r2SCAN+rVV10 on r2SCAN geometries run on bare W(100), one impact of a neutral 15 eV He atom, incident along the normal, on a line that passes 1.18 Å from W at the top and 1.37 Å from W 1.5 Å below the top, slab at 0 K, at the moment of the greatest force on the projectile (remark: not checked against measurements; one trajectory, not a mean) finished: PE vs. resting slab + distant projectile = 10.93 eV